DFT results

Within r²SCAN, BaAgMnSe3 in P21/m is found to have an electrons per atom (filled shells, Se 4p) of 5.0 and a band centre from the Fermi level (filled shells, Se 4p) of -2.52 eV.
Mg3HfPd4 in I4/mmm was studied in r²SCAN, where its width of hyperbolic range equals 0.00 eV and its mean interband ε2 from 800 to 2500 nm equals 23.
Y3TiPd12 in P4/mmm was studied in r²SCAN, where its electrons per atom (filled shells, Y 4d) equals 2.0, its band centre from the Fermi level (filled shells, Y 4d) equals -2.80 eV, its electrons per atom (filled shells, Ti 3d) equals 2.6, its band centre from the Fermi level (filled shells, Ti 3d) equals -2.50 eV, its electrons per atom (filled shells, Pd 4d) equals 9.3 and its band centre from the Fermi level (filled shells, Pd 4d) equals -2.72 eV.
VFe2Co in F-43m was studied in r²SCAN, where its states at the Fermi level equals 0.55 per eV per atom.
Within r²SCAN, Sc2PtGe2 in P4/mbm is found to have a quadrupole coupling size (Ge) of 47.5 MHz and a highest NQR line (Ge) of 7.72 MHz.
HgSnBi2 in P4/mmm was studied in r²SCAN+rVV10, where its states at Fermi level with spin-orbit coupling equals 0.56 per eV per atom.
TiNi2Pt in Cmcm was studied in r²SCAN, where its elastic constant (C11) equals 370 GPa, its elastic constant (C12) equals 167 GPa, its elastic constant (C13) equals 147 GPa, its elastic constant (C22) equals 379 GPa, its elastic constant (C23) equals 132 GPa and its elastic constant (C33) equals 401 GPa.
NiIr2InB in P4/mmm was studied in r²SCAN, where its states at the Fermi level per eV per atom of its element (Ni 3d) equals 0.57, its states at the Fermi level per eV per atom of its element (Ir 5d) equals 0.25, its states at the Fermi level per eV per atom of its element (In 5s) equals 0.008, its states at the Fermi level per eV per atom of its element (In 5p) equals 0.072 and its states at the Fermi level per eV per atom of its element (B 2p) equals 0.060.
Within r²SCAN+U, copper tungstate in P-1 is found to have a mean Bader charge (Cu) of 1.30 e, a mean Bader charge (W) of 3.12 e and a mean Bader charge (O) of -1.11 e.
Within r²SCAN, LaPd6P4 in P-6m2 is found to have a volume of 15.9 Å³/atom.
Within r²SCAN, CoPd4Pt4 in I4/mmm is found to have a log moment slope with log volume of 0.74 and a hydrostatic bulk modulus of 216 GPa.
In2SnTeO8 in Cmmm was studied in r²SCAN, where its shear modulus equals 80.0 GPa, its Young's modulus equals 209 GPa, its Poisson ratio equals 0.31, its density equals 6.75 g/cm³, its hydrostatic bulk modulus equals 172 GPa and its universal anisotropy index equals 2.0.
(ClO2)BF4 in Cc was studied in r²SCAN+rVV10, where its electron density of states mass equals 7.1 m_e, its effective density of conduction states at 300 K equals 4.8e+20 per cm³, its distance to the next conduction band equals 0.00 eV, its hole mass equals 32 m_e, its hole density of states mass equals 21 m_e and its effective density of valence states at 300 K equals 2.4e+21 per cm³.
Pb3GeO5 in P21 was studied in r²SCAN, where its mean electron effective mass equals 0.74 m_e.
Within r²SCAN+SOC, KCaBeBr5 in C2/c is found to have a valence spin splitting of 0.00 meV, a valence spin splitting coefficient α of 0.00 eV Å, a conduction spin splitting of 0.00 meV and a conduction spin splitting coefficient α of 0.00 eV Å.
Within r²SCAN shifted to the HSE06 gap, Ca2(O2)F2 in C2/m is found to have an onset of direct absorption at 1 per μm of 7.46 eV, a calculated onset above band gap of 2.55 eV, an onset of direct absorption at 10 per μm of 8.78 eV, a direct absorption at 589 nm of 0.00 per μm and an efficiency of an ideal solar cell 0.5 μm thick by direct absorption of 0.0 %.